Q: What does HSE06+D3(BJ) give for CH4N2Se (P21212) (remark: doubtful)?
A: The hole effective mass (harmonic mean over directions) is 1.223 m0.

Task: estimate the r2SCAN result for CsCu2P (I41/amd) (at 1 GPa) (remark: doubtful).
Answer: hole effective mass (harmonic mean over directions) 0.838 m0

Task: estimate the r2SCAN result for CdNaI3 (R-3, rhombohedral) (remark: doubtful).
Answer: hole effective mass (harmonic mean over directions) 1.044 m0

Task: estimate the vdW-DF-cx result for C5H4Br2OS2 (C2/c, monoclinic) (at 3 GPa).
Answer: hole effective mass (harmonic mean over directions) 0.802 m0

Task: estimate the SCAN+rVV10 result for CuCN (copper cyanide) (P6mm, hexagonal) (+1.2% biaxial strain in the (11-20) plane).
Answer: hole effective mass (harmonic mean over directions) 2.113 m0, strain energy E_s 4.346 meV atom⁻¹ and half-trace of the in-plane stress tensor (compression negative) 4.328 GPa

Q: What does r2SCAN give for InAgSiSe4 (I-4, tetragonal)?
A: The hole effective mass (harmonic mean over directions) is 1.049 m0, the Hill-averaged shear modulus G_H is 18.28 GPa, the aggregate Young's modulus Y (VRH) is 46.53 GPa, the C11 is 50.29 GPa and the C12 is 24.20 GPa.

Task: estimate the r2SCAN result for AlIn2PAs2 (Pm, monoclinic) (+2% uniaxial strain along [001]).
Answer: hole effective mass (harmonic mean over directions) 0.149 m0, strain energy E_s 3.640 meV atom⁻¹ and σ_uniaxial (tensile > 0) 2.297 GPa

Task: estimate the vdW-DF2 result for AgInSe2 (P42/m) (+1% uniaxial strain along [100]).
Answer: hole effective mass (harmonic mean over directions) 1.408 m0

Q: What does r2SCAN give for SrIn2O4 (Ama2)?
A: The hole effective mass (harmonic mean over directions) is 1.260 m0.

Q: What does PBEsol give for TlSbF8 (Amm2, orthorhombic) (remark: doubtful)?
A: The hole effective mass (harmonic mean over directions) is 2.604 m0.

Task: estimate the r2SCAN+rVV10 result for 9R-zinc monosulfide (R3m, rhombohedral).
Answer: hole effective mass (harmonic mean over directions) 0.434 m0
Measurements on ZnS (phase not stated) find a hole mass of 0.58 m_e (300 K, zincblende and wurtzite not distinguished).

Task: estimate the r2SCAN result for ZnRbP (P-6m2, hexagonal).
Answer: hole effective mass (harmonic mean over directions) 0.258 m0, Hill-averaged shear modulus G_H 27.65 GPa, aggregate Young's modulus Y (VRH) 67.38 GPa, C11 112.1 GPa and C12 30.78 GPa

Q: What does r2SCAN give for Ga2Y2Sc3N7 (R3m, rhombohedral) (at 6 GPa)?
A: The hole effective mass (harmonic mean over directions) is 0.605 m0.

Q: What does rVV10 give for GeBr4 (tetrabromogermane) (I-42m, tetragonal) (at 6 GPa) (remark: doubtful)?
A: The hole effective mass (harmonic mean over directions) is 0.549 m0.

Q: What does r2SCAN give for Ruddlesden-Popper Ba2ZrO4 (I4/mmm) (+1.5% shear strain between [001] and [100]) (remark: doubtful)?
A: The hole effective mass (harmonic mean over directions) is 1.596 m0.

Q: What does HSE06 give for Ca2PtO4 (Cmmm) (at 12 GPa) (remark: doubtful)?
A: The hole effective mass (harmonic mean over directions) is 1.566 m0.